{"compound": "CoNiO6Ti2", "space_group": "No. 146", "method": "r2SCAN+U", "formation enthalpy [eV per atom]": -2.49}
{"compound": "ordered Cd0.5Zn0.5Se2C2N2", "space_group": "No. 1", "method": "DFT (r2SCAN)", "formation enthalpy [eV per atom]": 0.17}
{"compound": "VO2F", "space_group": "P1", "method": "DFT (r2SCAN)", "formation enthalpy [eV per atom]": -2.64}
{"compound": "CaS2Sn", "space_group": "No. 123", "method": "r2SCAN+rVV10", "formation enthalpy [eV per atom]": -1.46}
{"compound": "I2La2Te", "space_group": "No. 164", "method": "r2SCAN+rVV10", "formation enthalpy [eV per atom]": -1.73}
{"compound": "C3LuTbW2", "space_group": "No. 8", "method": "DFT (r2SCAN)", "formation enthalpy [eV per atom]": -0.43}
{"compound": "BaCN2", "space_group": "R-3c", "observed": "BaCN2 (phase not stated): formation enthalpy -0.689 eV/atom (298 K)", "method": "r2SCAN+rVV10", "formation enthalpy [eV per atom]": -0.92}
{"compound": "CsRu2P2", "space_group": "I4/mmm", "method": "DFT (r2SCAN)", "formation enthalpy [eV per atom]": -0.75}
{"compound": "Rb2SnGeO3", "space_group": "R3m", "method": "hybrid DFT (HSE06)", "formation enthalpy [eV per atom]": -1.42}
{"compound": "AlCuH6K2", "space_group": "No. 225", "method": "DFT (r2SCAN)", "formation enthalpy [eV per atom]": -0.15}
{"compound": "LiO4VZn", "space_group": "No. 46", "method": "DFT (r2SCAN)", "formation enthalpy [eV per atom]": -2.22}
{"compound": "Lu2O2Pb", "space_group": "No. 139", "method": "r2SCAN+rVV10", "formation enthalpy [eV per atom]": -2.78}
{"compound": "AlO2Pd", "space_group": "No. 166", "method": "DFT-PBE", "formation enthalpy [eV per atom]": -1.98}
{"compound": "NaPSn", "space_group": "No. 160", "method": "DFT (r2SCAN)", "formation enthalpy [eV per atom]": -0.37}
{"compound": "BiNbO4", "space_group": "P21", "method": "r2SCAN+D3", "formation enthalpy [eV per atom]": -2.30}
{"compound": "Cs2RhTlH6", "space_group": "Fm-3m", "method": "hybrid DFT (HSE06)", "formation enthalpy [eV per atom]": -0.24}
{"compound": "ordered YI0.5Cl0.5O3", "space_group": "No. 18", "method": "DFT (r2SCAN)", "formation enthalpy [eV per atom]": -2.13}
{"compound": "OsP4", "space_group": "C2/m", "method": "DFT (r2SCAN)", "formation enthalpy [eV per atom]": 0.02}
{"compound": "MgPbPt", "space_group": "No. 216", "method": "r2SCAN+rVV10", "formation enthalpy [eV per atom]": -0.49}
{"compound": "Bi2O6TiZn", "space_group": "No. 107", "method": "DFT (r2SCAN)", "formation enthalpy [eV per atom]": -1.94}
{"compound": "KOH", "space_group": "Cmc21", "observed": "KOH (orthorhombic): formation enthalpy -425 kJ/mol", "method": "DFT (r2SCAN)", "formation enthalpy [eV per atom]": -1.44}
{"compound": "AcCaN3", "space_group": "No. 8", "method": "DFT-PBEsol", "formation enthalpy [eV per atom]": -0.79}
{"compound": "cadmium dolomite (Mg0.5Cd0.5CO3)", "method": "DFT (r2SCAN)", "formation enthalpy [eV per atom]": -1.87}
{"compound": "ZrBe2Ge2", "space_group": "I4/mmm", "method": "DFT-PBE", "formation enthalpy [eV per atom]": -0.10}